DFT results

With r2SCAN with spin-orbit coupling, we obtain for rhombohedral Sr3As2S6 (R3c) a r2SCAN spin splitting at the valence band maximum of 0.000 meV, a CB-edge spin splitting Δ_c from r2SCAN of 3 meV and a valence-band-edge valley splitting calculated with r²SCAN of 0.000 meV.
With r2SCAN with spin-orbit coupling, we obtain for alpha-BiB3O6 (C2) a r2SCAN spin splitting at the valence band maximum of 49 meV, a VBM k-linear spin-splitting strength (r2SCAN+SOC) of 0.37 eV Å, a Rashba contribution to the spin texture at the valence band edge (r2SCAN) of 26 %, a single-axis spin fraction at the valence band edge in r²SCAN of 100 % and an overall proportion of VBM spin polarization along one axis from r2SCAN of 100 %.
Calculations on rhombohedral CaCdIn(OH)S3 (R-3m) with r2SCAN with spin-orbit coupling yield a r2SCAN spin splitting at the valence band maximum of 0.000 meV, a VBM k-linear spin-splitting strength (r2SCAN+SOC) of 0.00 eV Å, a Rashba contribution to the spin texture at the valence band edge (r2SCAN) of 0.00 %, a CB-edge spin splitting Δ_c from r2SCAN of 0.000 meV and a r2SCAN k-linear spin-splitting coefficient at the CBM of 0.00 eV Å.